DFT results

crystal  space group  case  theory  remark  result  expt.
LiLaScCd  F-43m  -  vdW-DF2  doubtful: it includes the strain energy of another functional's geometry  formation enthalpy -0.08 eV atom⁻¹  -
K3RbSeTe  R3m  -  MACE-MPA-0 (machine-learned potential)  -  shear sound speed (polycrystalline) 1.664 km/s; Debye characteristic temperature from elastic data 155.7 K  -
Sn2SeS3  R-3m  +2.4% biaxial strain parallel to (0001)  MACE-MPA-0 (machine-learned potential)  -  volume per atom 25.7 A^3/atom  -
MnCo2FeN  P4/mmm  -  HSE06 hybrid DFT  -  theoretical bandgap 0.00 eV  -
Ba2AlSi3  Imm2  -  PET-OMat-S (machine-learned potential)  -  bulk modulus K 46 GPa  -
BeO  P42/mnm  -  DFT-LDA  -  Voigt–Reuss–Hill shear modulus 134.3 GPa; VRH-averaged elastic modulus E 334.5 GPa; second-order elastic constant C11 348.3 GPa; second-order elastic constant C12 148.5 GPa; second-order elastic constant C13 126.5 GPa  BeO (P63mc): shear modulus 162 GPa; BeO (wurtzite, P63mc): Young's modulus 310 GPa (ceramic, 298 K)
GaAl2P3  P3m1  at 4 GPa  DFT (PBEsol)  -  theoretical direct gap E_g,dir 2.224 eV  -
Cs2MgSiS4  I-42m  -  DFT (PBEsol)  -  electron band mass 0.32 m₀  -
RbTaF3  Pm-3m  -1.5% biaxial strain in the (001) plane  HSE06 hybrid DFT  -  average DOS within approximately ±0.2 eV of the Fermi level 0.746 states/eV per atom; ⟨σ_∥⟩ (tension positive) -0.061 GPa  -
Ca2CoO3  P-3m1  with the lattice vectors of Ca2MnO3  PBEsol+DMFT  -  long-time d-shell moment in the paramagnet (maximum over sites) 2.901 μB; largest instantaneous d-shell magnetic moment 2.920 μB  -
BaSrW2O8  I-4m2  -  HSE06+BSE  -  ground-state direct-exciton binding energy 2.093 eV; lowest dipole-allowed exciton energy 4.487 eV; index of refraction n at a wavelength of 589 nm accounting for electron-hole attraction 1.826  -
Li2SrTiO4  I-42m  with the lattice vectors of Li2BaTiO4  r²SCAN+SOC  -  theoretical bandgap 5.16 eV  -